ordered CuGa0.5Al0.5Te2 (No. 82), point defect Ge_Al, 1 in every 4 substituted by r2SCAN+D3(BJ) (remark: doubtful: it includes the strain energy of another functional's geometry) => substitution energy 1.80 eV
Sc2RhZn (Fm-3m), (110) surface, 4.6 Å film by PBEsol => work function 3.41 eV
CuInSeS (Cc) by r2SCAN => formation energy -0.61 eV per atom
VPdAu (No. 107), (110) facet, d_slab = 5.8 Å by LDA => density of states within about 0.2 eV of the Fermi level 0.880 states/eV per atom
TlAuI6 (No. 12), (110) facet, d_slab = 12.9 Å by r2SCAN => surface energy 0.07 J/m²
BaMgPdAl (R3m), Pb substituting for Al, 1 in 8 by r2SCAN => density of states within about 0.4 eV of the Fermi level 0.652 states/eV per atom
IrNiCuAl3 (No. 99) by PBEsol => volume 12.7 Å³ per atom
NbO2 (P-1), (100) surface, 8.3 Å film by optB88-vdW => density of states within about 0.2 eV of the Fermi level 0.335 states/eV per atom
Ge3SiC (No. 8) by r2SCAN => lattice constant a 12.03 Å, lattice constant b 3.670 Å, lattice constant c 9.007 Å
HfTiGe (No. 157), neutral point defect V_Ge (next to 6 Hf and 3 Ti), 27 atoms per supercell by PBEsol => density of states within about 0.4 eV of the Fermi level 0.743 states/eV per atom
Hf2ZrNi4Si4 (No. 12), neutral point defect V_Si (6-fold site), 33 atoms per supercell by r2SCAN-L (remark: doubtful: a label or description may not fit the structure that was computed) => density of states within about 0.4 eV of the Fermi level 0.447 states/eV per atom
RbCuMnTeS (C2221) by HLE17 (remark: not the ground state) => net magnetic moment 1.00 μB per atom
Nb6SnSe8 (No. 147) by r2SCAN (remark: doubtful: the average over energy may be far from the value at the Fermi level itself, and can even change the other way) => density of states within about 0.4 eV of the Fermi level 0.276 states/eV per atom
MnNiSe2 (No. 164) by PBEsol+SOC (remark: doubtful) => density of states within about 0.2 eV of the Fermi level 0.329 states/eV per atom, largest spin moment on one atom 3.946 μB, largest orbital moment on one atom, in size 0.083 μB
VPdS2 (No. 187) by r2SCAN+SOC => density of states within about 0.4 eV of the Fermi level 0.594 states/eV per atom
calcium dichloride (No. 60), point defect Sc_Ca, 1 in every 8 substituted by LDA => theoretical widest gap near the Fermi level 4.552 eV, theoretical gap between filled and empty levels 0.000 eV [lab value: undoped CaCl2 (Pnnm): band gap 10.5 eV (single crystal, XPS and quantum yield)]
MgLaY (No. 107) by r2SCAN-L => density of states within about 0.4 eV of the Fermi level 1.271 states/eV per atom
copper(II) metasilicate (No. 51), point defect Ca_Cu, 1 in every 8 substituted by HSE06+D3(BJ) (remark: not the ground state) => theoretical gap between filled and empty levels 3.900 eV, net spin moment of the cell 7 μB, largest spin moment on one atom 0.783 μB
Ti2Pt2Cu2InAl (P-4m2), neutral Ti-on-Al antisite, 32-atom cell by LDA => density of states within about 0.4 eV of the Fermi level 0.488 states/eV per atom
Mg2La2Sb2N (No. 139), (100) facet, d_slab = 9.1 Å by LDA => density of states within about 0.2 eV of the Fermi level 0.392 states/eV per atom
V4Rh (No. 12), (001) facet, d_slab = 7.9 Å by HISS => theoretical band gap 0.00 eV
ordered Mg0.25Cd0.25Hg0.5Se (No. 156), neutral point defect V_Mg, 32-site supercell, all Δμ = 0 relative to the elemental phases by MACE-MPA-0 (machine-learned potential) => formation energy 3.52 eV
CdIn2SnAsP3 (No. 8) by PET-OMat-S (machine-learned potential) => formation energy -0.17 eV per atom
Cs2BiCl5 (No. 107), neutral point defect V_Bi, 32-site supercell, all Δμ = 0 relative to the elemental phases by r2SCAN => formation energy 5.27 eV
Cs2BiF6 (No. 164), neutral point defect V_Cs, 27 atoms per supercell by MS0 (remark: doubtful: the average over energy may be far from the value at the Fermi level itself, and can even change the other way) => density of states within about 0.4 eV of the Fermi level 0.316 states/eV per atom
BiMnSe3 (No. 11), (010) facet, d_slab = 7.3 Å by PBEsol => mean distance to the nearest neighbour 2.502 Å, distance between the film's outermost nuclei 6.556 Å, shortest distance between two atoms 2.326 Å
chalcopyrite silver thioaluminate, point defect Ti_Ag, 1 in every 10 substituted by mBEEF => net spin moment of the cell 2.926 μB, largest spin moment on one atom 1.874 μB
Ge5Si (No. 11) by r2SCAN+SOC => formation energy 0.01 eV per atom
ordered Cd0.75Zn0.25S (No. 156) by CAM-B3LYP => theoretical widest gap near the Fermi level 4.901 eV, theoretical gap between filled and empty levels 4.901 eV
purple plague (gold dialuminide), point defect Ag_Al, 1 in every 32 substituted by HSE06 (remark: doubtful) => substitution energy 1.14 eV
ordered In0.875Al0.125As0.625Sb0.375 (No. 6) by mBEEF => theoretical gap between filled and empty levels 0.000 eV
La4IrO7 (No. 12), point defect Ba_La (8-fold site), 1 in every 12 substituted by r2SCAN => lattice constant a 13.81 Å, lattice constant b 3.907 Å, lattice constant c 9.615 Å, mean distance from the doped site to its 8 nearest neighbours 2.763 Å, change in volume per atom 2.029 %